Computed values

Calculations on TaNb2Cr2Mo (Cmmm) with r2SCAN meta-GGA (remark: without LO-TO splitting) yield a top zone-centre optical mode of 261 cm-1.